Relaxed structures from a DFT study of these cases:
- (benzene)(1,3-cyclohexadiene)ruthenium adsorbed on β-Si3N4(0001) with 6.0 OH and 6.0 NH per nm²
- the reaction O-H* + Ru(C6H6)(chd) → O-Ru(C6H6)(chd·H)* (Ru(C6H6)(chd) = (benzene)(1,3-cyclohexadiene)ruthenium) on β-Si3N4(0001) with 6.0 OH and 6.0 NH per nm²
- the reaction O-H* + Ru(C6H6)(chd) → O-Ru(chd)(C6H6·H)* (Ru(C6H6)(chd) = (benzene)(1,3-cyclohexadiene)ruthenium) on β-Si3N4(0001) with 6.0 OH and 6.0 NH per nm²
- the reaction N-H* + Ru(C6H6)(chd) → N-Ru(C6H6)(chd·H)* (Ru(C6H6)(chd) = (benzene)(1,3-cyclohexadiene)ruthenium) on β-Si3N4(0001) with 6.0 OH and 6.0 NH per nm²
- the reaction N-H* + Ru(C6H6)(chd) → N-Ru(chd)(C6H6·H)* (Ru(C6H6)(chd) = (benzene)(1,3-cyclohexadiene)ruthenium) on β-Si3N4(0001) with 6.0 OH and 6.0 NH per nm²
- the reaction Ru(C6H6)(chd) → Ru(C6H6)* + chd (Ru(C6H6)(chd) = (benzene)(1,3-cyclohexadiene)ruthenium) on β-Si3N4(0001) with 6.0 OH and 6.0 NH per nm²

They can include metastable forms and reference structures, such as a clean host or a free molecule. Learned potentials proposed many of the starting structures, and made any amorphous part.

A slab (C12H50N60O9RuSi45), relaxed in r2SCAN+rVV10 with the first 60 atoms held:
177
Lattice="13.1581 0 0 -6.5791 11.3953 0 0 0 30" pbc="T T F"
H 10.907 0.976 6
H 6.859 1.361 6
H 1.971 1.461 6
H 4.328 4.775 6
H 0.28 5.159 6
H 8.55 5.26 6
H -2.251 8.573 6
H 6.859 8.958 6
H 1.971 9.058 6
H 4.546 1.866 6.36
H -0.657 2.727 6.36
H 9.268 3.005 6.359
H -2.033 5.664 6.36
H 5.922 6.525 6.36
H 2.69 6.803 6.359
H 4.546 9.463 6.36
H -0.657 10.323 6.36
H -3.89 10.602 6.359
N 8.772 0 7.197
Si 10.487 0.212 7.197
Si 7.731 1.378 7.197
Si 1.52 2.207 7.197
N -0.203 2.392 7.197
N 4.609 2.426 7.197
N 8.752 2.779 7.197
N 2.193 3.798 7.197
Si 3.908 4.011 7.197
Si 1.152 5.177 7.197
Si 8.099 6.006 7.197
N -1.97 6.225 7.197
N 6.376 6.19 7.197
N 2.173 6.577 7.197
N -4.386 7.597 7.197
Si -2.672 7.809 7.197
Si 7.731 8.975 7.197
Si 1.52 9.804 7.197
N -0.203 9.989 7.197
N 4.609 10.023 7.197
N -4.406 10.375 7.197
N 4.386 0 8.649
N 10.985 1.02 8.649
N 1.97 1.372 8.649
N 6.782 1.406 8.649
Si 5.059 1.591 8.649
Si -1.152 2.42 8.649
Si 9.251 3.586 8.649
N -2.193 3.798 8.649
N 4.406 4.818 8.649
N 0.203 5.205 8.649
N 8.549 5.171 8.649
Si -1.52 5.39 8.649
Si 5.427 6.218 8.649
Si 2.672 7.384 8.649
N 4.386 7.597 8.649
N -2.173 8.617 8.649
N 1.97 8.969 8.649
N 6.782 9.003 8.649
Si 5.059 9.188 8.649
Si -1.152 10.017 8.649
Si -3.908 11.183 8.649
N 8.773 0 10.122
Si 10.494 0.197 10.098
Si 7.74 1.39 10.098
Si 1.509 2.211 10.102
N -0.217 2.396 10.1
N 4.616 2.412 10.099
N 8.768 2.788 10.098
N 2.193 3.802 10.121
Si 3.914 3.998 10.097
Si 1.16 5.191 10.095
Si 8.084 6.007 10.099
N -1.967 6.207 10.097
N 6.357 6.19 10.1
N 2.184 6.592 10.1
N -4.384 7.594 10.117
Si -2.665 7.798 10.101
Si 7.739 8.982 10.097
Si 1.5 9.807 10.099
N -0.224 9.996 10.103
N 4.614 10.004 10.1
N -4.399 10.389 10.101
N 0.216 5.231 11.544
N 8.518 5.167 11.549
N 6.793 8.98 11.539
N 11.001 0.991 11.55
N 1.957 1.392 11.559
N 6.801 1.431 11.551
Si 5.079 1.587 11.561
Si -1.161 2.403 11.561
Si 9.248 3.602 11.56
N 4.412 4.796 11.55
Si -1.507 5.388 11.56
Si 5.414 6.205 11.563
Si 2.662 7.409 11.561
N -2.164 8.591 11.554
N 1.938 8.976 11.552
Si 5.082 9.178 11.56
Si -1.174 10.006 11.569
Si -3.923 11.199 11.569
N 4.382 0.007 11.658
N -2.189 3.796 11.659
N 4.381 7.594 11.663
N -4.443 10.315 12.921
Si 10.476 0.215 13.016
Si 7.737 1.359 13.015
Si 1.542 2.217 13.022
N -0.166 2.429 12.977
N 4.571 2.451 12.968
N 8.77 2.729 12.966
Si 3.889 4.023 13.013
Si 1.146 5.171 13.005
Si 8.111 6.005 13.018
N -2.023 6.24 12.962
N 6.404 6.206 12.976
N 2.174 6.541 12.97
Si -2.698 7.828 13.027
Si 7.729 8.947 13.011
Si 1.531 9.818 13.019
N -0.17 10.024 12.971
N 4.571 10.036 12.964
N 8.764 7.582 13.146
N 8.778 0 13.15
N 2.187 3.812 13.156
H 4.111 1.819 13.624
H 9.544 2.633 13.623
H -0.468 3.178 13.599
H -2.496 5.619 13.619
H 2.951 6.443 13.624
H 6.112 6.938 13.625
H 4.119 9.413 13.633
H -0.492 10.713 13.651
H -4.052 10.645 13.796
H 11.868 1.409 14.184
H 6.026 1.957 14.239
H 8.45 4.214 14.225
H 5.257 5.214 14.233
H -0.585 5.763 14.204
H 1.86 8.035 14.237
O 10.958 1.085 14.314
O 2.083 1.321 14.268
O 6.767 1.335 14.324
O 4.344 4.888 14.326
O 0.155 5.138 14.305
O 8.628 5.164 14.319
O 6.754 8.907 14.323
H -1.306 8.97 14.272
O 2.051 8.983 14.324
H 6.054 9.576 14.267
O -2.209 8.631 14.353
H 4.129 0.128 14.917
H 2.18 1.665 15.181
H 0.304 2.733 15.81
H 2.237 4.332 15.854
H -4.335 10.602 15.949
C 4.254 0.04 15.999
H 4.869 2.185 16.119
H -1.366 10.925 16.15
C -3.469 10.63 16.618
C 4.33 1.412 16.662
C 0.798 2.969 16.742
C 1.866 3.908 16.777
H -3.174 9.586 16.773
Ru 2.548 2.028 17.768
H -0.431 1.631 17.921
C 0.355 2.375 17.948
C -3.893 11.267 17.924
C 2.471 4.261 17.998
H 3.304 4.952 18.007
C 4.534 1.398 18.083
H -4.711 10.762 18.433
H 5.234 2.036 18.612
C 3.65 0.513 18.768
C 0.962 2.716 19.176
C 2.049 3.628 19.195
H 3.627 0.464 19.851
H 0.646 2.229 20.09
H 2.549 3.851 20.13

A slab (C12H50N60O9RuSi45), relaxed in r2SCAN+rVV10 with the first 60 atoms held:
177
Lattice="13.1581 0 0 -6.5791 11.3953 0 0 0 30" pbc="T T F"
H 10.907 0.976 6
H 6.859 1.361 6
H 1.971 1.461 6
H 4.328 4.775 6
H 0.28 5.159 6
H 8.55 5.26 6
H -2.251 8.573 6
H 6.859 8.958 6
H 1.971 9.058 6
H 4.546 1.866 6.36
H -0.657 2.727 6.36
H 9.268 3.005 6.359
H -2.033 5.664 6.36
H 5.922 6.525 6.36
H 2.69 6.803 6.359
H 4.546 9.463 6.36
H -0.657 10.323 6.36
H -3.89 10.602 6.359
N 8.772 0 7.197
Si 10.487 0.212 7.197
Si 7.731 1.378 7.197
Si 1.52 2.207 7.197
N -0.203 2.392 7.197
N 4.609 2.426 7.197
N 8.752 2.779 7.197
N 2.193 3.798 7.197
Si 3.908 4.011 7.197
Si 1.152 5.177 7.197
Si 8.099 6.006 7.197
N -1.97 6.225 7.197
N 6.376 6.19 7.197
N 2.173 6.577 7.197
N -4.386 7.597 7.197
Si -2.672 7.809 7.197
Si 7.731 8.975 7.197
Si 1.52 9.804 7.197
N -0.203 9.989 7.197
N 4.609 10.023 7.197
N -4.406 10.375 7.197
N 4.386 0 8.649
N 10.985 1.02 8.649
N 1.97 1.372 8.649
N 6.782 1.406 8.649
Si 5.059 1.591 8.649
Si -1.152 2.42 8.649
Si 9.251 3.586 8.649
N -2.193 3.798 8.649
N 4.406 4.818 8.649
N 0.203 5.205 8.649
N 8.549 5.171 8.649
Si -1.52 5.39 8.649
Si 5.427 6.218 8.649
Si 2.672 7.384 8.649
N 4.386 7.597 8.649
N -2.173 8.617 8.649
N 1.97 8.969 8.649
N 6.782 9.003 8.649
Si 5.059 9.188 8.649
Si -1.152 10.017 8.649
Si -3.908 11.183 8.649
N 8.772 0 10.117
Si 10.492 0.198 10.097
Si 7.739 1.39 10.099
Si 1.505 2.209 10.098
N -0.22 2.398 10.097
N 4.616 2.408 10.103
N 8.765 2.791 10.098
N 2.193 3.798 10.119
Si 3.914 3.995 10.099
Si 1.162 5.189 10.097
Si 8.082 6.009 10.098
N -1.966 6.209 10.098
N 6.357 6.195 10.101
N 2.186 6.59 10.1
N -4.386 7.598 10.12
Si -2.666 7.797 10.098
Si 7.74 8.989 10.098
Si 1.504 9.806 10.099
N -0.222 9.994 10.103
N 4.612 10.004 10.1
N -4.392 10.389 10.102
N 11 0.993 11.547
N 0.221 5.228 11.548
N 8.52 5.175 11.548
N 6.797 9.023 11.547
N 1.94 1.375 11.551
N 6.804 1.427 11.554
Si 5.082 1.589 11.571
Si -1.166 2.407 11.558
Si 9.247 3.607 11.558
N 4.411 4.793 11.551
Si -1.499 5.386 11.559
Si 5.411 6.2 11.564
Si 2.662 7.403 11.565
N -2.164 8.592 11.55
N 1.942 8.974 11.551
Si 5.077 9.181 11.562
Si -1.164 10.003 11.57
Si -3.913 11.202 11.567
N 4.387 0.001 11.668
N -2.192 3.8 11.652
N 4.384 7.595 11.664
Si 10.476 0.22 13.015
Si 7.744 1.366 13.016
Si 1.529 2.218 13.014
N -0.173 2.428 12.964
N 4.575 2.451 12.969
N 8.771 2.738 12.964
Si 3.888 4.017 13.019
Si 1.151 5.158 13.016
Si 8.111 6.012 13.015
N -2.016 6.237 12.964
N 6.408 6.212 12.97
N 2.175 6.533 12.971
Si -2.693 7.813 13.01
Si 7.728 8.955 13.012
Si 1.537 9.818 13.018
N -0.166 10.015 12.975
N 4.572 10.037 12.972
N -4.405 10.328 12.969
N 8.781 0.001 13.134
N 2.189 3.798 13.144
N 8.766 7.594 13.145
H 9.54 2.648 13.627
H -0.476 3.145 13.623
H -2.48 5.615 13.626
H 2.944 6.443 13.635
H 6.099 6.918 13.638
H 4.091 9.419 13.626
H 4.181 1.832 13.677
H -3.65 10.246 13.65
H -0.48 10.699 13.666
H 11.852 1.412 14.225
H -0.56 5.761 14.241
H 6.005 9.545 14.221
H 1.849 0.446 14.294
O 10.941 1.088 14.317
O 2.019 1.399 14.332
H 8.45 4.236 14.251
O 4.332 4.889 14.327
O 0.166 5.121 14.318
H 5.255 5.181 14.276
O 8.636 5.186 14.322
H 1.867 8.046 14.264
O -2.248 8.662 14.325
O 6.747 8.922 14.318
H -1.336 8.988 14.28
O 2.069 8.993 14.323
O 6.826 1.323 14.354
H 6.097 1.953 14.407
H -2.327 11.31 14.87
C 4.637 0.146 15.861
H 3.55 2.043 16.126
H -4.536 8.713 16.275
H -0.988 9.648 16.253
H -5.838 10.844 16.438
C 4.258 1.34 16.548
C -1.132 10.653 16.642
H 7.452 0.018 16.759
C -4.464 9.327 17.163
C -5.184 10.545 17.249
C 0.036 11.198 17.436
Ru -3.041 11.019 17.579
C 4.744 1.401 17.893
H 6.832 1.913 17.943
H -2.965 8.082 18.093
H 0.385 10.427 18.127
C 6.188 1.061 18.201
C -3.579 8.967 18.202
C -5.094 11.344 18.418
H 0.936 0.879 18.485
H 4.314 2.183 18.515
H 6.297 0.912 19.278
C -3.445 9.777 19.363
C -4.215 10.965 19.457
H -2.761 9.5 20.152
H 2.488 0.219 20.314

A slab (C12H50N60O9RuSi45), relaxed in r2SCAN+rVV10 with the first 60 atoms held:
177
Lattice="13.1581 0 0 -6.5791 11.3953 0 0 0 30" pbc="T T F"
H 10.907 0.976 6
H 6.859 1.361 6
H 1.971 1.461 6
H 4.328 4.775 6
H 0.28 5.159 6
H 8.55 5.26 6
H -2.251 8.573 6
H 6.859 8.958 6
H 1.971 9.058 6
H 4.546 1.866 6.36
H -0.657 2.727 6.36
H 9.268 3.005 6.359
H -2.033 5.664 6.36
H 5.922 6.525 6.36
H 2.69 6.803 6.359
H 4.546 9.463 6.36
H -0.657 10.323 6.36
H -3.89 10.602 6.359
N 8.772 0 7.197
Si 10.487 0.212 7.197
Si 7.731 1.378 7.197
Si 1.52 2.207 7.197
N -0.203 2.392 7.197
N 4.609 2.426 7.197
N 8.752 2.779 7.197
N 2.193 3.798 7.197
Si 3.908 4.011 7.197
Si 1.152 5.177 7.197
Si 8.099 6.006 7.197
N -1.97 6.225 7.197
N 6.376 6.19 7.197
N 2.173 6.577 7.197
N -4.386 7.597 7.197
Si -2.672 7.809 7.197
Si 7.731 8.975 7.197
Si 1.52 9.804 7.197
N -0.203 9.989 7.197
N 4.609 10.023 7.197
N -4.406 10.375 7.197
N 4.386 0 8.649
N 10.985 1.02 8.649
N 1.97 1.372 8.649
N 6.782 1.406 8.649
Si 5.059 1.591 8.649
Si -1.152 2.42 8.649
Si 9.251 3.586 8.649
N -2.193 3.798 8.649
N 4.406 4.818 8.649
N 0.203 5.205 8.649
N 8.549 5.171 8.649
Si -1.52 5.39 8.649
Si 5.427 6.218 8.649
Si 2.672 7.384 8.649
N 4.386 7.597 8.649
N -2.173 8.617 8.649
N 1.97 8.969 8.649
N 6.782 9.003 8.649
Si 5.059 9.188 8.649
Si -1.152 10.017 8.649
Si -3.908 11.183 8.649
Si 10.494 0.199 10.102
Si 7.738 1.384 10.096
Si 1.5 2.21 10.098
N -0.225 2.399 10.103
N 4.614 2.409 10.101
N 8.758 2.791 10.101
N 2.193 3.798 10.118
Si 3.914 3.996 10.097
Si 1.162 5.188 10.096
Si 8.089 6.011 10.1
N -1.966 6.212 10.095
N 6.361 6.194 10.102
N 2.19 6.586 10.098
N -4.386 7.602 10.119
Si -2.666 7.799 10.096
Si 7.738 8.991 10.098
Si 1.506 9.805 10.098
N -0.221 9.99 10.099
N 4.614 10.005 10.1
N -4.394 10.391 10.101
N 2.196 11.392 10.118
N 6.79 1.377 11.537
N 4.416 4.794 11.547
N 0.218 5.228 11.544
N -2.166 8.6 11.546
N 1.943 8.966 11.547
N 10.992 0.996 11.555
N 1.938 1.377 11.55
Si 5.08 1.586 11.564
Si -1.175 2.41 11.568
Si 9.231 3.601 11.571
N 8.543 5.193 11.554
Si -1.503 5.386 11.555
Si 5.421 6.199 11.568
Si 2.671 7.399 11.561
N 6.797 9.03 11.55
Si 5.075 9.187 11.565
Si -1.163 10.008 11.562
Si -3.917 11.205 11.564
N 4.381 0.001 11.668
N 10.957 3.804 11.662
N 4.392 7.594 11.668
N 8.697 2.72 12.924
Si 10.461 0.234 13.029
Si 7.723 1.341 13.007
Si 1.53 2.219 13.016
N -0.174 2.421 12.973
N 4.577 2.454 12.968
Si 3.885 4.022 13.01
Si 1.151 5.158 13.008
Si 8.127 6.023 13.013
N 6.422 6.211 12.98
N -2.006 6.251 12.96
N 2.181 6.53 12.965
Si -2.688 7.826 13.008
Si 7.726 8.967 13.016
Si 1.536 9.801 13.017
N -0.171 10.003 12.974
N 4.562 10.044 12.968
N -4.407 10.342 12.975
N 2.188 3.798 13.135
N -4.387 7.613 13.147
N 2.188 11.38 13.146
H 4.131 1.832 13.643
H -0.477 3.133 13.637
H -2.498 5.62 13.591
H 2.953 6.427 13.623
H 6.107 6.93 13.631
H 4.093 9.422 13.626
H -3.634 10.247 13.634
H -0.464 10.728 13.629
H 9.046 3.078 13.805
H 1.866 0.442 14.243
H 11.864 1.382 14.235
O 8.742 5.125 14.228
H -0.561 5.756 14.226
H 1.874 8.014 14.229
H -1.308 9 14.227
H 6.005 9.551 14.231
O 10.956 1.053 14.349
O 6.752 1.277 14.322
O 2.053 1.392 14.324
H 6.066 1.96 14.305
O 4.301 4.916 14.311
O 0.175 5.128 14.315
H 5.231 5.187 14.298
O -2.22 8.674 14.326
O 6.744 8.924 14.321
O 2.053 8.965 14.32
H 10.784 3.851 15.124
H 6.827 3.848 15.243
H 8.665 5.315 15.181
H 6.67 6.101 15.796
H -2.334 6.277 15.82
C -2.272 4.128 16.165
C 6.538 3.972 16.292
H 5.546 3.512 16.396
C -2.25 5.482 16.553
C 6.489 5.459 16.666
H 10.871 2.071 16.844
H 7.726 2.211 16.864
H 5.493 5.737 17.031
C 10.949 3.107 17.151
C 7.54 3.24 17.161
Ru 9.271 4.455 17.676
C 7.53 5.764 17.729
C -2.161 5.824 17.928
H 7.704 6.823 17.906
H -2.19 6.863 18.226
C 11.085 3.446 18.516
C 7.585 3.52 18.564
C -2.058 4.806 18.906
C 7.589 4.91 18.88
H 11.125 2.665 19.264
H 7.728 2.764 19.327
H 7.725 5.265 19.895
H -2.001 5.07 19.954

A slab (C12H50N60O9RuSi45), relaxed in r2SCAN+rVV10 with the first 60 atoms held:
177
Lattice="13.1581 0 0 -6.5791 11.3953 0 0 0 30" pbc="T T F"
H 10.907 0.976 6
H 6.859 1.361 6
H 1.971 1.461 6
H 4.328 4.775 6
H 0.28 5.159 6
H 8.55 5.26 6
H -2.251 8.573 6
H 6.859 8.958 6
H 1.971 9.058 6
H 4.546 1.866 6.36
H -0.657 2.727 6.36
H 9.268 3.005 6.359
H -2.033 5.664 6.36
H 5.922 6.525 6.36
H 2.69 6.803 6.359
H 4.546 9.463 6.36
H -0.657 10.323 6.36
H -3.89 10.602 6.359
N 8.772 0 7.197
Si 10.487 0.212 7.197
Si 7.731 1.378 7.197
Si 1.52 2.207 7.197
N -0.203 2.392 7.197
N 4.609 2.426 7.197
N 8.752 2.779 7.197
N 2.193 3.798 7.197
Si 3.908 4.011 7.197
Si 1.152 5.177 7.197
Si 8.099 6.006 7.197
N -1.97 6.225 7.197
N 6.376 6.19 7.197
N 2.173 6.577 7.197
N -4.386 7.597 7.197
Si -2.672 7.809 7.197
Si 7.731 8.975 7.197
Si 1.52 9.804 7.197
N -0.203 9.989 7.197
N 4.609 10.023 7.197
N -4.406 10.375 7.197
N 4.386 0 8.649
N 10.985 1.02 8.649
N 1.97 1.372 8.649
N 6.782 1.406 8.649
Si 5.059 1.591 8.649
Si -1.152 2.42 8.649
Si 9.251 3.586 8.649
N -2.193 3.798 8.649
N 4.406 4.818 8.649
N 0.203 5.205 8.649
N 8.549 5.171 8.649
Si -1.52 5.39 8.649
Si 5.427 6.218 8.649
Si 2.672 7.384 8.649
N 4.386 7.597 8.649
N -2.173 8.617 8.649
N 1.97 8.969 8.649
N 6.782 9.003 8.649
Si 5.059 9.188 8.649
Si -1.152 10.017 8.649
Si -3.908 11.183 8.649
N 8.772 0.001 10.12
Si 10.492 0.2 10.098
Si 7.74 1.392 10.098
Si 1.504 2.209 10.099
N -0.222 2.397 10.103
N 4.612 2.407 10.1
N 8.766 2.792 10.101
N 2.193 3.798 10.118
Si 3.913 3.996 10.098
Si 1.16 5.188 10.099
Si 8.084 6.007 10.098
N -1.963 6.206 10.103
N 6.359 6.196 10.097
N 2.186 6.589 10.098
N -4.386 7.596 10.119
Si -2.665 7.794 10.099
Si 7.741 8.987 10.098
Si 1.503 9.807 10.097
N -0.223 9.993 10.101
N 4.613 10.007 10.098
N -4.393 10.389 10.1
N 10.994 0.995 11.55
N 6.797 1.426 11.547
N 4.421 4.791 11.547
N 1.941 8.973 11.548
N 6.8 9.027 11.548
N 1.942 1.377 11.551
Si 5.077 1.584 11.562
Si -1.164 2.406 11.57
Si 9.245 3.605 11.567
N 0.224 5.226 11.554
N 8.519 5.173 11.551
Si -1.497 5.388 11.571
Si 5.413 6.205 11.558
Si 2.668 7.406 11.558
N -2.168 8.591 11.551
Si 5.08 9.184 11.558
Si -1.168 9.999 11.564
Si -3.917 11.202 11.565
N -2.192 3.799 11.667
N 4.387 7.598 11.652
N -2.195 11.394 11.664
Si 10.465 0.215 13.01
Si 7.729 1.358 13.013
Si 1.536 2.221 13.019
N -0.166 2.418 12.975
N 4.572 2.44 12.972
N 8.753 2.731 12.969
Si 3.897 4.019 13.015
Si 1.165 5.165 13.016
Si 8.109 6.016 13.015
N -2.005 6.249 12.969
N 6.406 6.226 12.964
N 2.192 6.537 12.963
Si -2.691 7.815 13.019
Si 7.73 8.956 13.016
Si 1.531 9.81 13.015
N -0.171 10.01 12.97
N 4.563 10.035 12.964
N -4.403 10.332 12.971
N 2.201 3.799 13.134
N 8.768 7.596 13.145
N 2.187 11.392 13.145
H 4.091 1.821 13.627
H 2.961 6.446 13.627
H 6.103 6.943 13.623
H 4.098 9.413 13.625
H -3.635 10.241 13.635
H -0.48 10.716 13.638
H 9.508 2.649 13.65
H -0.481 3.1 13.667
H -2.397 5.63 13.677
H 6.005 1.947 14.221
H 5.273 5.21 14.226
H 6.018 9.558 14.239
H 1.868 0.449 14.263
O 10.91 1.064 14.326
O 6.747 1.325 14.319
O 2.069 1.396 14.323
H 11.822 1.39 14.282
H 8.427 4.244 14.294
O 4.361 4.886 14.317
O 8.599 5.197 14.333
H 1.872 8.034 14.251
O -2.247 8.687 14.327
O 6.745 8.92 14.318
H -1.324 8.98 14.275
O 2.058 8.984 14.322
O 0.247 5.124 14.354
H -0.482 5.754 14.405
H 10.833 3.703 14.87
C -1.935 3.931 15.858
H -0.944 2.049 16.224
H -3.05 5.807 16.152
H 8.685 1.059 16.268
H 7.344 3.161 16.475
C -1.102 3.048 16.623
C -2.327 5.111 16.562
H 0.895 3.831 16.729
C 8.755 1.662 17.165
C 8.013 2.866 17.275
C 0.066 3.604 17.411
Ru 10.154 3.373 17.583
C -1.825 5.167 17.901
H 0.253 5.717 17.916
H 10.288 0.434 18.061
H 0.428 2.833 18.096
C 9.659 1.306 18.188
C -0.37 4.853 18.185
C 8.106 3.653 18.451
H 7.543 4.573 18.535
H -2.261 5.934 18.537
H -0.24 4.704 19.26
C 9.792 2.104 19.357
C 9.005 3.277 19.474
H 10.492 1.83 20.134
H 9.131 3.921 20.336

A slab (C12H50N60O9RuSi45), relaxed in r2SCAN+rVV10 with the first 60 atoms held:
177
Lattice="13.1581 0 0 -6.5791 11.3953 0 0 0 30" pbc="T T F"
H 10.907 0.976 6
H 6.859 1.361 6
H 1.971 1.461 6
H 4.328 4.775 6
H 0.28 5.159 6
H 8.55 5.26 6
H -2.251 8.573 6
H 6.859 8.958 6
H 1.971 9.058 6
H 4.546 1.866 6.36
H -0.657 2.727 6.36
H 9.268 3.005 6.359
H -2.033 5.664 6.36
H 5.922 6.525 6.36
H 2.69 6.803 6.359
H 4.546 9.463 6.36
H -0.657 10.323 6.36
H -3.89 10.602 6.359
N 8.772 0 7.197
Si 10.487 0.212 7.197
Si 7.731 1.378 7.197
Si 1.52 2.207 7.197
N -0.203 2.392 7.197
N 4.609 2.426 7.197
N 8.752 2.779 7.197
N 2.193 3.798 7.197
Si 3.908 4.011 7.197
Si 1.152 5.177 7.197
Si 8.099 6.006 7.197
N -1.97 6.225 7.197
N 6.376 6.19 7.197
N 2.173 6.577 7.197
N -4.386 7.597 7.197
Si -2.672 7.809 7.197
Si 7.731 8.975 7.197
Si 1.52 9.804 7.197
N -0.203 9.989 7.197
N 4.609 10.023 7.197
N -4.406 10.375 7.197
N 4.386 0 8.649
N 10.985 1.02 8.649
N 1.97 1.372 8.649
N 6.782 1.406 8.649
Si 5.059 1.591 8.649
Si -1.152 2.42 8.649
Si 9.251 3.586 8.649
N -2.193 3.798 8.649
N 4.406 4.818 8.649
N 0.203 5.205 8.649
N 8.549 5.171 8.649
Si -1.52 5.39 8.649
Si 5.427 6.218 8.649
Si 2.672 7.384 8.649
N 4.386 7.597 8.649
N -2.173 8.617 8.649
N 1.97 8.969 8.649
N 6.782 9.003 8.649
Si 5.059 9.188 8.649
Si -1.152 10.017 8.649
Si -3.908 11.183 8.649
N 8.774 0.004 10.118
Si 10.494 0.2 10.099
Si 7.738 1.391 10.101
Si 1.504 2.21 10.098
N -0.221 2.402 10.099
N 4.614 2.405 10.103
N 8.765 2.791 10.098
N 2.193 3.799 10.123
Si 3.915 3.993 10.099
Si 1.161 5.19 10.099
Si 8.082 6.006 10.097
N -1.965 6.211 10.102
N 6.357 6.192 10.1
N 2.187 6.589 10.1
N 8.768 7.595 10.12
Si -2.67 7.798 10.101
Si 7.738 8.986 10.096
Si 1.512 9.808 10.096
N -0.217 9.99 10.098
N 4.618 10.008 10.099
N -4.398 10.387 10.097
N 11.003 0.995 11.549
N 1.937 1.375 11.55
N 8.52 5.172 11.548
N 1.989 8.989 11.537
N 6.797 9.021 11.548
N 6.799 1.425 11.553
Si 5.08 1.578 11.568
Si -1.165 2.411 11.561
Si 9.243 3.6 11.563
N 4.414 4.789 11.552
N 0.22 5.23 11.553
Si -1.501 5.392 11.566
Si 5.413 6.199 11.563
Si 2.67 7.407 11.56
N -2.186 8.599 11.556
Si 5.076 9.182 11.562
Si -1.16 9.996 11.562
Si -3.915 11.201 11.557
N -2.194 3.804 11.664
N 4.391 7.593 11.663
N -2.198 11.389 11.657
N -0.133 9.987 12.911
Si 10.478 0.224 13.018
Si 7.724 1.344 13.028
Si 1.533 2.219 13.015
N -0.169 2.431 12.968
N 4.565 2.441 12.969
N 8.76 2.723 12.962
Si 3.891 4.016 13.019
Si 1.154 5.163 13.019
Si 8.11 6.008 13.014
N -2.015 6.246 12.979
N 6.408 6.214 12.97
N 2.18 6.536 12.966
Si -2.688 7.827 13.022
Si 7.726 8.951 13.011
Si 1.544 9.816 13.006
N 4.577 10.04 12.974
N -4.408 10.331 12.967
N 2.207 11.394 13.146
N 2.191 3.799 13.155
N 8.767 7.59 13.154
H 4.131 1.818 13.649
H 9.53 2.632 13.626
H -0.472 3.15 13.625
H -2.495 5.617 13.622
H 2.945 6.457 13.635
H 6.102 6.927 13.631
H 4.1 9.421 13.629
H -3.618 10.218 13.601
H -0.635 10.071 13.786
H 1.861 0.409 14.179
H 11.859 1.413 14.227
H 8.447 4.211 14.209
H 5.268 5.19 14.247
H -0.557 5.772 14.234
H 6.016 9.555 14.23
O 10.947 1.09 14.32
O 2.033 1.36 14.313
H 6.06 1.995 14.295
O 4.351 4.881 14.325
O 0.171 5.134 14.323
O 8.625 5.163 14.311
H 1.827 8.048 14.26
O -2.177 8.77 14.251
O 6.75 8.923 14.321
O 2.041 8.992 14.329
O 6.786 1.358 14.356
H -2.291 11.191 15.123
H -2.493 8.674 15.176
H -2.553 6.521 15.81
H -4.332 8.268 15.91
H -0.14 10.164 15.922
C -2.051 11.202 16.18
C -0.836 10.607 16.621
H 2.714 0.851 16.716
C -3.012 6.717 16.784
C -3.711 8.072 16.783
H 9.398 5.928 16.913
C 3.63 0.407 17.083
H -0.95 6.705 17.46
Ru -2.519 9.666 17.744
C -1.956 6.67 17.889
C -4.283 8.519 18.021
C -0.535 10.627 18
H 7.901 8.988 18.101
H 0.37 10.152 18.356
C 3.909 0.349 18.47
H -2.018 5.728 18.45
C -2.126 7.847 18.823
C -1.442 11.196 18.924
C -3.427 8.354 19.146
H 3.202 0.753 19.183
H -1.381 7.914 19.613
H -1.228 11.152 19.985
H -3.702 8.721 20.129
